Calculated properties

amorphous In-Ga-Zn oxide (In:Ga:Zn = 3:1:2), Zn atom (bonded to 4 O; 3.16 Å from the defect) at interstitial H (charge +1; as a hydroxyl; nearest metals Zn at 2.4 Å, In at 2.5 Å, Ga at 2.6 Å, Ga at 2.9 Å and In at 2.9 Å) by r2SCAN (remark: not checked against measurements; a learned potential made the glass; includes a lasting rearrangement of the glass; without the cell's charged background, about 0.2 eV higher per unit of positive charge; with the core hole its sign may differ) => Zn 1s binding energy shift in the initial-state approximation, relative to the Zn mean in the pristine film -0.06 eV, initial-state contribution to the Zn 1s binding energy shift, referenced to the same atom with no defect present 0.06 eV
low-density a-InGaZnO4 (ρ = 5.53 g/cm³), Zn atom (bonded to 4 O; 3.32 Å from the defect) at an O vacancy holding two H (charge 0; as two H on metals; the missing O was bonded to 1 Ga and 2 Zn; nearest metals Zn at 1.7 Å, Ga at 2.2 Å, Zn at 2.6 Å, Zn at 3.3 Å and Ga at 3.7 Å) by r2SCAN (remark: not checked against measurements; a learned potential made the glass; includes a lasting rearrangement of the glass; with the core hole its sign may differ) => Zn 1s binding energy shift in the initial-state approximation, relative to the Zn mean in the pristine film -0.29 eV, initial-state contribution to the Zn 1s binding energy shift, referenced to the same atom with no defect present 0.11 eV
amorphous In-Ga-Zn oxide (In:Ga:Zn = 4:2:3), Zn atom (bonded to 4 O; 3.79 Å from the defect) at interstitial H (charge +1; as a hydroxyl; nearest metals Zn at 2.4 Å, Zn at 2.5 Å, Zn at 2.6 Å, In at 2.8 Å and In at 3.6 Å) by r2SCAN (remark: not checked against measurements; a learned potential made the glass; includes a lasting rearrangement of the glass; without the cell's charged background, about 0.2 eV higher per unit of positive charge; with the core hole its sign may differ) => Zn 1s binding energy shift in the initial-state approximation, relative to the Zn mean in the pristine film 0.19 eV, initial-state contribution to the Zn 1s binding energy shift, referenced to the same atom with no defect present -0.12 eV
amorphous multicomponent oxide with In, Ga and Zn cations in a mole ratio of 1:1:4, Zn atom (bonded to 3 O; to 4 O without the defect; 1.78 Å from the defect) at an O vacancy (charge 0; the missing O was bonded to 4 Zn; nearest metals Zn at 1.5 Å, Zn at 1.8 Å, Zn at 1.9 Å, Zn at 2.8 Å and Zn at 3.3 Å) by r2SCAN (remark: not checked against measurements; a learned potential made the glass; with the core hole its sign may differ) => Zn 1s binding energy shift in the initial-state approximation, relative to the Zn mean in the pristine film 0.84 eV, initial-state contribution to the Zn 1s binding energy shift, referenced to the same atom with no defect present 1.02 eV
amorphous Ga-Zn-O with Ga:Zn = 1:5, Zn atom (neighbours O at 1.96 and 1.96 Å; H at 1.62 and 1.72 Å; nearest metal Zn at 2.75 Å; 1.62 Å from the defect) at an O vacancy holding two H (charge 0; as two H on metals; the missing O was bonded to 4 Zn; nearest metals Zn at 1.7 Å, Zn at 1.8 Å, Zn at 2.8 Å, Zn at 2.9 Å and Zn at 3.7 Å) by r2SCAN (remark: not checked against measurements; a learned potential made the glass; with the core hole its sign may differ) => Zn 1s binding energy shift in the initial-state approximation, relative to the Zn mean in the pristine film 1.17 eV, initial-state contribution to the Zn 1s binding energy shift, referenced to the same atom with no defect present 0.06 eV
amorphous In-Zn-O with In:Zn = 1:3, Zn atom (bonded to 4 O; 3.91 Å from the defect) at an O vacancy holding one H (charge -1; as H on metal; the missing O was bonded to 1 In and 3 Zn; nearest metals Zn at 2.0 Å, Zn at 2.1 Å, Zn at 2.4 Å, In at 2.5 Å and Zn at 3.1 Å) by r2SCAN (remark: not checked against measurements; a learned potential made the glass; it may ionize in a larger cell; metals trap two of the electrons, and in HSE06 such forms are almost never as stable as charge +1; includes a lasting rearrangement of the glass; without the cell's charged background, about 0.2 eV higher per unit of positive charge; with the core hole its sign may differ) => Zn 1s binding energy shift in the initial-state approximation, relative to the Zn mean in the pristine film -0.06 eV, initial-state contribution to the Zn 1s binding energy shift, referenced to the same atom with no defect present 0.18 eV
amorphous Ga-Zn-O with Ga:Zn = 1:2, Zn atom (bonded to 4 O; 2.99 Å from the defect) at interstitial H (charge -1; as a hydroxyl; nearest metals Ga at 2.4 Å, Zn at 2.5 Å, Zn at 2.5 Å, Zn at 2.6 Å and Zn at 3.0 Å) by r2SCAN (remark: not checked against measurements; a learned potential made the glass; it may ionize in a larger cell; metals trap two of the electrons, and in HSE06 such forms are almost never as stable as charge +1; without the cell's charged background, about 0.2 eV higher per unit of positive charge; with the core hole its sign may differ) => Zn 1s binding energy shift in the initial-state approximation, relative to the Zn mean in the pristine film 0.42 eV, initial-state contribution to the Zn 1s binding energy shift, referenced to the same atom with no defect present 0.19 eV
amorphous In-Ga-Zn oxide (In:Ga:Zn = 5:1:3), Zn atom (bonded to 5 O; to 4 O without the defect; 2.87 Å from the defect) at an O vacancy holding one H (charge -1; as H on metal; the missing O was bonded to 1 Ga and 2 Zn; nearest metals In at 1.6 Å, In at 1.8 Å, Zn at 1.9 Å, Zn at 3.5 Å and In at 3.6 Å) by r2SCAN (remark: not checked against measurements; a learned potential made the glass; it may ionize in a larger cell; metals trap two of the electrons, and in HSE06 such forms are almost never as stable as charge +1; without the cell's charged background, about 0.2 eV higher per unit of positive charge; with the core hole its sign may differ) => Zn 1s binding energy shift in the initial-state approximation, relative to the Zn mean in the pristine film -0.43 eV, initial-state contribution to the Zn 1s binding energy shift, referenced to the same atom with no defect present -0.41 eV
amorphous multicomponent oxide with In, Ga and Zn cations in a mole ratio of 2:1:1, Zn atom (bonded to 5 O; 2.78 Å from the defect) at an O vacancy holding two H (charge +2; as one H on metal and a hydroxyl; the missing O was bonded to 4 In; nearest metals In at 2.0 Å, In at 2.3 Å, In at 2.4 Å, In at 2.7 Å and In at 3.6 Å) by r2SCAN (remark: not checked against measurements; a learned potential made the glass; without the cell's charged background, about 0.2 eV higher per unit of positive charge; with the core hole its sign may differ) => Zn 1s binding energy shift in the initial-state approximation, relative to the Zn mean in the pristine film 0.15 eV, initial-state contribution to the Zn 1s binding energy shift, referenced to the same atom with no defect present 0.37 eV
amorphous Ga-Zn oxide (Ga:Zn = 2:1), Zn atom (bonded to 4 O; 3.62 Å from the defect) at an O vacancy holding one H (charge +1; as H on metal; the missing O was bonded to 2 Ga and 1 Zn; nearest metals Ga at 1.8 Å, Zn at 2.0 Å, Ga at 2.5 Å, Zn at 3.1 Å and Ga at 3.3 Å) by r2SCAN (remark: not checked against measurements; a learned potential made the glass; without the cell's charged background, about 0.2 eV higher per unit of positive charge; with the core hole its sign may differ) => Zn 1s binding energy shift in the initial-state approximation, relative to the Zn mean in the pristine film 0.22 eV, initial-state contribution to the Zn 1s binding energy shift, referenced to the same atom with no defect present 0.00 eV
amorphous Ga-Zn-O with Ga:Zn = 1:1, Zn atom (bonded to 4 O; 3.71 Å from the defect) at an O vacancy (charge +2; the missing O was bonded to 2 Ga and 2 Zn; nearest metals Ga at 2.5 Å, Zn at 2.6 Å, Zn at 3.0 Å, Ga at 3.1 Å and Zn at 3.1 Å) by r2SCAN (remark: not checked against measurements; a learned potential made the glass; without the cell's charged background, about 0.2 eV higher per unit of positive charge; with the core hole its sign may differ) => Zn 1s binding energy shift in the initial-state approximation, relative to the Zn mean in the pristine film -0.79 eV, initial-state contribution to the Zn 1s binding energy shift, referenced to the same atom with no defect present -0.05 eV
amorphous multicomponent oxide with In, Ga and Zn cations in a mole ratio of 1:1:2, Zn atom (bonded to 5 O; 3.46 Å from the defect) at interstitial H (charge +1; as a hydroxyl; nearest metals Zn at 2.5 Å, Zn at 2.6 Å, Zn at 2.6 Å, Zn at 2.9 Å and Zn at 3.0 Å) by r2SCAN (remark: not checked against measurements; a learned potential made the glass; includes a lasting rearrangement of the glass; without the cell's charged background, about 0.2 eV higher per unit of positive charge; with the core hole its sign may differ) => Zn 1s binding energy shift in the initial-state approximation, relative to the Zn mean in the pristine film 0.09 eV, initial-state contribution to the Zn 1s binding energy shift, referenced to the same atom with no defect present 0.11 eV